r²SCAN, from the optical spectrum gives BaIn<sub>2</sub>Pb<sub>2</sub> in C2/m a Drude plasma frequency of 4.68 eV.
r²SCAN, from the optical spectrum gives NaCl-type ThGe a Drude plasma frequency of 1.70 eV.
r²SCAN, from the optical spectrum gives LuScPtAu in F-43m a Drude plasma frequency of 6.25 eV.
r²SCAN+rVV10, from the optical spectrum predicts that Zr<sub>2</sub>SnN in P6<sub>3</sub>/mmc (wavelength: 633, thickness: 10) has a Drude plasma frequency of 5.42 eV.
r²SCAN+rVV10, from the optical spectrum predicts that 1T-RhTe<sub>2</sub> in P-3m1 has a Drude plasma frequency of 5.32 eV.
r²SCAN, from the optical spectrum gives YCo2Si2 in I4/mmm a Drude plasma frequency of 4.08 eV.
r²SCAN, from the optical spectrum gives HfP in P6<sub>3</sub>/mmc (wavelength: 633, thickness: 10) a Drude plasma frequency of 4.41 eV.
r²SCAN, from the optical spectrum gives RhPdGa in Pnma a Drude plasma frequency of 3.41 eV.
r²SCAN, from the optical spectrum gives BaIrSn<sub>3</sub> in I4mm a Drude plasma frequency of 3.54 eV.
PBE, from the optical spectrum predicts that LiMgIn<sub>4</sub> in P4/mmm (wavelength: 300, thickness: 10) has a Drude plasma frequency of 7.53 eV.
PBEsol, from the optical spectrum gives Hf3CN2 in Immm (wavelength: 800, thickness: 10) a Drude plasma frequency of 7.25 eV.
r²SCAN, from the optical spectrum gives Nb<sub>3</sub>AlB<sub>5</sub> in P-62m (wavelength: 633, thickness: 10) a Drude plasma frequency of 5.28 eV.